Simulation summary

aqueous cleavage of the Si-N bond of Si(OPO(OH)2)(OH)2-NHSiH3 (a cluster model of nitride in phosphoric acid) by acid hydrolysis with H3O⁺, 3 further explicit waters, etchant at 1 mol/L, associative path / r2SCAN-D4/SMD//B3LYP-D4 (remark: this method missed its lab check) / Gibbs energy of the reactant complex relative to the separated reactants (25 °C) 5.3 kJ/mol / Gibbs energy of the first transition state relative to the separated reactants (Si-O forms, 25 °C) 18.9 kJ/mol / Gibbs energy of the first intermediate relative to the separated reactants (adduct, 25 °C) -2.1 kJ/mol / Gibbs energy of the second transition state relative to the separated reactants (H transfer, 25 °C) -1.6 kJ/mol / Gibbs energy of the second intermediate relative to the separated reactants (adduct, 25 °C) -7.5 kJ/mol / Gibbs energy of the third transition state relative to the separated reactants (Si-N breaks, 25 °C) 10.0 kJ/mol
GaAs [F-43m], in compression along [111], other stresses relaxed / HSE06 on r2SCAN geometries (remark: past the first instability in r2SCAN; on a coarse k-mesh that may miss the band edges) / band gap (at r2SCAN's highest stress) 0.00 eV
gaseous WPhCl5⁻, doublet, anion of: pentachloro(phenyl)tungsten / ωB97X-D3(BJ) / largest Cl-W-Cl angle 179 degrees
reaction Ru(C2H5)Cp(CO)2* → Ru(C2H5)Cp(CO)* + CO* on Ru(0001) precovered with 3.1 C2H5 per nm², 1.59 nm² cell / optB88-vdW//rev-vdW-DF2 (remark: the same calculation in rev-vdW-DF2 missed its lab check on clean surfaces' barriers; the barrier may be too high, as the path starts above the reactants' lowest state) / activation barrier from the adsorbed reactant 0.40 eV / energy of the transition state relative to the gas-phase reactant -2.35 eV / energy of the transition state less that on the clean surface, both relative to the gas 0.24 eV
AbbA BcA stacking configuration of the parallel ZrSe2-on-GaSe bilayer, sites lettered from the bottom, anions in capitals, strained to a common lattice / LDA (remark: not checked against measurements) / interlayer spacing between the facing atomic planes 2.950 Å / electrostatic potential step (vacuum above minus below) -144.1 mV / interlayer shear mode of rigid layers 16.3 cm-1 / interlayer breathing mode of rigid layers 32.3 cm-1
third transition state in the aqueous cleavage of the Si-N bond of Si(OH)2-NH in the ring Si(OH)2NH(SiH2NH)2 (a cluster model of silicon nitride) by acid hydrolysis with H3O⁺, 3 further explicit waters, etchant at 1 mol/L, associative path; at this point: Si-N breaks / B3LYP-D4/C-PCM / Si-N distance (bond to the leaving group) 2.326 Å / magnitude of the imaginary frequency 109 cm-1
hydroxylated bixbyite-type In2O3(111) (3.4 bridging OH nm⁻²), band of the O-H stretch of OH bonded to two In (one mode per cell) at the reacting site before the step O-H* + SiMe3(NMe2) → O-SiMe3* + HNMe2, 1.8 nm² cell / rev-vdW-DF2 / mean length of the stretching bonds 0.973 Å
breakup of the free negative ion CrO2Br⁻ into CrOBr⁻ and O fragments / ωB97M-V//ωB97X-D3(BJ) (remark: not checked against measurements; unsure, as CCSD(T) disagrees) / dissociation energy at 0 K 5.83 eV
rock salt Ga0.75Sc0.25N with Lu on 2.08% of the cation sites, stress-free, one quasi-random Ga35Sc12LuN48 cell / LDA (remark: not checked against measurements) / lattice constant a 4.266 Å
near-interface Si dangling bond with three Si neighbours in HfO2/SiO2/Si(001), 0.6 Å into the Si from interface 4, the lower (001) face of Si against SiO2, total charge 0, reaction: Si• + H2 → Si-H + H / HSE06 (remark: one path at one site in one model; the released atom ends up bonded, not free; an end point may not be fully relaxed; more than one step, with one saddle converged; this method missed its lab check) / forward barrier 1.03 eV
amorphous In-Ga-Zn oxide (In:Ga:Zn = 10:1:1), O atom (neighbours In at 2.17 Å (which has 4 O), In at 2.18 Å (6 O), In at 2.21 Å (6 O), In at 2.39 Å (6 O); 3.0 Å from the defect) at an O vacancy (charge +1; the missing O was bonded to 3 In; nearest metals In at 2.0 Å, In at 2.2 Å, In at 2.3 Å, In at 3.1 Å and In at 3.6 Å) / LAK on r2SCAN geometries (remark: a learned potential made the glass; it may ionize in a larger cell; this form is never the stable one in HSE06) / net s spin on the atom (in its PAW sphere) 0.005 electrons / net p spin on the atom (in its PAW sphere) 0.041 electrons
non-crystalline In–Ga–Zn oxide with [In]:[Ga]:[Zn] = 1:1:2, O atom (bonded to 1 In, 2 Ga and 1 Zn; 3.41 Å from the defect) at an O vacancy (charge 0; the missing O was bonded to 2 In and 1 Ga; nearest metals In at 2.0 Å, In at 2.4 Å, Ga at 2.6 Å, Zn at 3.1 Å and In at 3.8 Å) / HSE06 on r2SCAN geometries (remark: such values missed their lab check; a learned potential made the glass) / quadrupole coupling C_Q of ¹⁷O 2.60 MHz
AlSb [F-43m], B on Al's site at the intrinsic stacking fault on (111), charge 0 / r2SCAN (VASP) / relaxation volume (far from the fault) -25.9 Å³
the gas-phase reaction CH3CH(CH3)NCCH2 → CH3CHCH3 + CH2CN / a collision-limit estimate on PBE0-D3(BJ) with Lindemann falloff (remark: not checked against measurements) / log10 of an upper bound on the rate constant in s⁻¹ (300 °C, in 100 Pa of N2) -0.8
gas-phase reaction Al(Me-amd)Cl2 → Al(CH3NC(CH3)NCH2)Cl2 + H, Me-amd: N,N'-dimethylacetamidinate / ωB97M-V//PBE0-D3(BJ) (remark: not checked against measurements) / reaction enthalpy at 298 K 371.4 kJ/mol
wz-AlN:Ga,Y with 4.17% Ga and 4.17% Y as percentages of all cation sites, stress-free, one quasi-random Al44Ga2Y2N48 cell, single domain / r2SCAN (remark: not checked against measurements) / piezoelectric constant e33 1.50 C/m² / piezoelectric constant e31 -0.59 C/m² / piezoelectric constant e15 -0.33 C/m² / piezoelectric constant e31,f of a clamped film -1.05 C/m²
a-GaZnO (Ga:Zn = 1:2), O atom (bonded to 1 Ga and 3 Zn at 1.84 to 2.04 Å), defect-free, quenched sample 1 / r2SCAN with semicore states (remark: such values missed their lab check; a learned potential made the glass; the sign means little, as η is near 1) / quadrupole coupling C_Q of ¹⁷O 2.00 MHz
CO2* on tetragonal MoSi2(110) (Mo/Si termination) / rev-vdW-DF2 / shortest bond from adsorbate O to surface Mo 2.24 Å / shortest bond from adsorbate C to surface Si 1.88 Å / shortest bond from adsorbate C to surface Mo 2.35 Å / shortest bond from adsorbate O to surface Si 1.78 Å / longest O-C bond length within the adsorbate 1.46 Å
amorphous In-Ga-Zn oxide (In:Ga:Zn = 1:3:6), Zn atom (bonded to 4 O; 3.21 Å from the defect) at an O vacancy (charge 0; the missing O was bonded to 1 In and 2 Zn; nearest metals Zn at 1.6 Å, Zn at 1.7 Å, In at 1.9 Å, Zn at 3.0 Å and Zn at 3.0 Å) / r2SCAN (remark: not checked against measurements; a learned potential made the glass; with the core hole its sign may differ) / initial-state Zn 1s binding-energy shift (relative to its element's mean in the defect-free film) 0.25 eV / initial-state Zn 1s binding-energy shift (relative to the same atom without the defect) 0.07 eV
the reaction Ti(cyclo[CCHCHCHCH])(N(CH3)2)3* → Ti(N(CH3)2)3* + cyclo[CCHCHCHCH]* on Al-terminated Al3Ti(110) / harmonic transition-state theory on optB88-vdW//rev-vdW-DF2 (remark: the same calculation in rev-vdW-DF2 missed its lab check on barriers; the barrier may be too low, as DFT didn't follow the whole path) / log10 of the forward rate constant in s⁻¹ (200 °C) 6.3 / log10 of the forward rate constant in s⁻¹ (300 °C) 7.3 / log10 of the forward rate constant in s⁻¹ (400 °C) 8.0 / log10 of the backward rate constant in s⁻¹ (300 °C, per site at unit coverages) 3.5
O-site Cl dopant in low-density a-InGaZnO4 (5.53 g/cc), at an O site originally bonded to Ga at 1.86 Å, Zn at 1.96 Å, In at 2.11 Å / HISS (remark: a learned potential made the glass; not checked against measurements; one site in one model) / transition level below conduction band (+1/-1) -0.06 eV
L12 Al3Sc [Pm-3m], Y on Al's site / r2SCAN (remark: not checked against measurements) / relaxation volume 20.1 Å³ / slope of the formation energy with tensile biaxial strain in the (001) plane (minimum over orientations) -200 meV/% / slope of the formation energy with tensile biaxial strain in the (001) plane (maximum over orientations) -181 meV/% / slope of the formation energy with tensile strain under uniaxial stress along [100] (minimum over orientations) -83 meV/% / slope of the formation energy with tensile strain under uniaxial stress along [100] (maximum over orientations) -67 meV/%
(2×1)-reconstructed Si(100) carrying one Cl on every dimer atom, etch step (*Si)GeCl3 + *Si-Cl → *Si-*Si + GeCl4(g), where the two that stay were already bonded before the step (GeCl4 leaving, with a neighbour's Cl; once the site has reacted with 2 Cl2; Ge in place of the reacting Si atom), 1.18 nm² cell / HSE06-D3(BJ)//r2SCAN+rVV10 with a ωB97M-V cluster correction (remark: r2SCAN+rVV10 missed its lab check on desorption; includes the strain of a crowded layer) / reaction energy (to the separated products) 0.17 eV
non-crystalline In–Ga–Zn oxide with [In]:[Ga]:[Zn] = 4:2:3, 24 Zn atoms, defect-free, quenched sample 2 / r2SCAN (remark: not checked against measurements; a learned potential made the glass) / standard deviation over atoms of the initial-state Zn 1s shift 0.29 eV / lowest initial-state Zn 1s binding-energy shift (relative to their mean) -0.73 eV / highest initial-state Zn 1s binding-energy shift (relative to their mean) 0.53 eV